Computed values

| Compound | Space group | Case | Functional | Remark | Electron affinity χ [eV] | experiment |
|---|---|---|---|---|---|---|
| PtO2 | P63mc | sheet, 2 layers | HSE06@PBE | - | 5.08 | - |
| Zn5S3Se2 | C2 | (100) face, 13.0 Å thick film | DFT-PBEsol | - | 4.35 | - |
| scheelite SrWO4 | I41/a | (001) surface, 5.9 Å film | DFT-PBEsol | - | 2.54 | - |
| CdBaAsF | P4/nmm | (100) face, 8.8 Å thick film | DFT (LDA) | - | 2.89 | - |
| corundum-type In2O3 | R-3c | (0001) face, 7.3 Å thick film | revPBE | - | 4.82 | In2O3 (Ia-3): electron affinity 4.5 eV |
| GeSe | - | sheet, biaxial strain ε∥ = +0.75% | HSEsol | - | 4.18 | - |
| monoclinic Y2O3 | C2/m | (100) face, 4.5 Å thick film | DFT-PBE | - | 1.33 | Y2O3 (Ia-3): electron affinity 1.84 eV |
| BCT-ZnO | - | (100) face, 11.0 Å thick film | PBEsol+D3(BJ) | - | 4.60 | ZnO (wurtzite, P63mc): electron affinity 4.57 eV (298 K) |
| 2H delafossite InCuO2 | - | (11-20) face, 8.3 Å thick film | DFT-PBEsol | - | 4.35 | - |
| HfO2 | Pca21 | (100) surface, 7.8 Å film | DFT-PBEsol | - | 3.17 | HfO2 (phase not stated): electron affinity 2.5 eV |
| MoWO6 | Pmn21 | sheet, 1L nanosheet | DFT (LDA) | doubtful | 7.82 | - |
| Bi2Sb2Se3STe2 | Pm | sheet, 2 layers thick | PBE+D4 | doubtful | 4.63 | - |
| Mg2SnSiN4 | I-4 | (100) surface, 9.4 Å film | DFT-HSE06 | - | 5.17 | - |
| alpha-V2O5 | Pmmn | sheet, 1L nanosheet | r2SCAN+rVV10 | - | 6.64 | V2O5 (Pmmn): electron affinity 6.46 eV |
| Al2In2PAs3 | Cm | (010) face, 10.2 Å thick film | DFT (LDA) | - | 4.54 | - |
| wurtzite InN | - | (11-20) face, 3.6 Å thick film | DFT-PBEsol | - | 4.46 | InN (P63mc): electron affinity 5.8 eV (approximate value) |
| chalcopyrite AlCuTe2 | - | (110) face, 6.5 Å thick film | PBEsol+D3 | - | 4.88 | - |
| InTe | R3m | sheet, 2 layers | r2SCAN+rVV10 | - | 4.00 | - |
| GaInTe2 | P63mc | sheet, 3 layers thick | PBE+D3(BJ) | doubtful | 4.13 | - |
| PbZnO2 | P21/m | (010) surface, 16.5 Å film | HSE06+D3(BJ) | doubtful: the cells may differ in a second way, such as a distortion that only some of them made, so their differences needn't come from the stated change | 2.79 | - |
| SnGe3 | P3m1 | (11-20) surface, 6.3 Å film, hydrogen-capped | DFT (LDA) | - | 3.20 | - |
| PtCs2Br6 | - | (110) film, ca. 8 Å thick, in the ordered crystal's own setting, outermost Br sites occupied by I | HSE06@PBE | - | 4.56 | - |
| Zn2SrBaO2S2 | Amm2 | (010) face, 3.9 Å thick film | DFT-PBE | - | 1.47 | - |
| BP | - | sheet | DFT-PBEsol | - | 4.29 | - |
| Al2GaSb3 | - | (11-20) film, ~9 Å slab cut parallel to {110} of the cubic parent structure, with As occupying the outermost Sb sites | PBE+D3(BJ) | - | 3.98 | - |
| HfNF | Pmn21 | (100) face, 6.6 Å thick film | DFT-PBE | - | 2.71 | - |
| LaBO3 | Pnma | (010) face, 10.2 Å thick film | DFT-PBEsol | - | 2.65 | - |
| Sc2SeTe2 | - | sheet | DFT-PBEsol | doubtful | 4.79 | - |
| Bi3SbSe2Te4 | - | sheet | HSEsol | doubtful | 4.46 | - |
| WP | I41md | (100) face, 9.6 Å thick film | DFT-r2SCAN | - | 4.95 | - |
| GaInP2 | Pmn21 | (100) face, 8.0 Å thick film | DFT-PBEsol | - | 3.78 | - |
| CsCl-type CsAu | Pm-3m | (110) surface, 12.4 Å film | DFT-PBEsol | - | 2.43 | CsAu (Pm-3m): electron affinity 1.5 eV |